First-principles data

formula & system & functional & remark & SD over samples of the formation energy at the ground-state site, q = +1 [eV] & sample-to-sample spread (1σ) in the formation energy at the most stable site for charge -1, taking only the hydride form for charge -1 [eV] \\
\hline
hydrogen interstitial defect in a-In-Mg-O, In/Mg = 5/1 & electron chemical potential at the CBM, ½H$_{2}$ as the reservoir & r²SCAN & a learned potential made the glass; not checked against measurements & 0.21 & 0.17 \\